Simulation summary

When Ta3Ru2CN4 [P3m1, trigonal] is calculated with r²SCAN, the cell volume per atom is 10.7 Å³ per atom. We ran r²SCAN+rVV10 on CdI2-type NiO2 (started as C2/m) and found that its cell volume per atom is 9.6 Å³ per atom. We ran PBEsol on Nb2Ge [I4/mmm, tetragonal] and found that its elastic stiffness constant C13 is 116.0 GPa, its elastic stiffness constant C33 is 363.4 GPa, its elastic stiffness constant C44 is 80.73 GPa, its Poisson's ratio (Voigt–Reuss–Hill average) is 0.290, its polycrystalline P-wave velocity is 5.972 km s⁻¹ and its vt (polycrystal) is 3.249 km s⁻¹. When Tl3Na6SbAs2O12 [I222] is calculated with M05-2X, the computed band gap is 6.56 eV. We ran r²SCAN on Hf5TaAg2 [P-4m2] (+2.4% uniaxial strain along [001]) and found that its density of electronic states g(E) within roughly 0.2 eV on either side of the Fermi level is 0.869 states/eV per atom, its E_strain is 7.751 meV atom⁻¹ and its uniaxial normal stress (compression negative) is 5.113 GPa. When KAsHf2O6 [Amm2, orthorhombic] (at 6 GPa) is calculated with TPSS, the CBM effective mass is 1.15 m₀. We ran PET-OMat-S (machine-learned potential) on Sc2MnNi3 [Cmmm, orthorhombic] and found that its cell volume per atom is 14.5 Å³ per atom. We ran PBEsol on CsCuSe [P63/mmc] (on the lattice of TlCuSe) and found that its computed smallest valence-to-conduction band gap at the same k-point is 1.043 eV. When Sc2InP [R-3m] is calculated with r²SCAN, the computed band gap is 0.00 eV. We ran PBEsol on Mn4Co8SnPb3 [Pm-3m, cubic] (-0.8% uniaxial strain along [001]) and found that its net spin moment is 1.27 Bohr magnetons per atom. When Ga3Sn2 [R-3m] is calculated with WC, the density of electronic states g(E) within roughly 0.2 eV on either side of the Fermi level is 0.437 states/eV per atom. When MgCdSeTe [P3m1] is calculated with PBE0, the computed band gap is 2.42 eV.